At the rSCAN level, Ge2SnCl4F4 (C2/m) (remark: doubtful: it includes the strain energy of another functional's geometry) shows a ΔHf of -1.7 eV atom⁻¹.
According to optB88-vdW, a substitutional Cu impurity at the Mg site (Cu_Mg) (next to 4 Ir, 4 Mg and 3 Si) in Mg3Ir2ZnSi2 (P3m1) (1 in 12) has a density of electronic states g(E) within roughly 0.4 eV on either side of the Fermi level of 0.305 states/eV per atom.
According to HSEsol, MgZn4Se4Te (010) (Imm2) (8.2 Å film) has a calculated lowest direct bandgap of 2.541 eV.
According to MACE-MPA-0 (machine-learned potential), Mo12RhPb3 (Fm-3) has a compression modulus of 241 GPa.
In the lab, bulk YFe2Ge2 (ThCr2Si2 type, I4/mmm) shows a band gap of 0 eV (a metal, no gap). At the DFT (r2SCAN) level, YFe2Ge2 (100) (I4/mmm) (7.9 Å film) shows a calculated VBM–CBM gap of 0.0 eV.
At the DFT (r2SCAN) level, Zr substituting for Hf (site 2 of 4) in Hf9TiIn2 (P4/mmm) (1 in 18) shows an energy of substitution of -0.1 eV.
According to GFN1-xTB (tight binding), a neutral S-on-Se antisite (S_Se) in TiMo3S6Se2 (Pmm2) (24-atom cell) (remark: doubtful: it relaxed to a cell whose proportions differ from the given one's by over 8%) has a density of electronic states g(E) within roughly 0.4 eV on either side of the Fermi level of 0.484 states/eV per atom.
At the r2SCAN+rVV10 level, 1T-niobium disulphide shows a density of electronic states g(E) within roughly 0.4 eV on either side of the Fermi level of 0.514 states/eV per atom.